Simulation summary

## diffusion of rhenium atoms along the Σ9 coincidence-site-lattice symmetric tilt boundary (221)[1-10] in fcc iridium
PBEsol results
remark: the same calculation in r2SCAN missed its lab check
migration energy of the substitutional rhenium–iridium vacancy complex along [1-10]: 2.00 eV
migration energy of the substitutional rhenium–iridium vacancy complex along [11-4]: 2.00 eV
rhenium interstitial or interstitialcy migration barrier in the [1-10] direction: 1.81 eV
rhenium interstitial or interstitialcy migration barrier in the [11-4] direction: 2.17 eV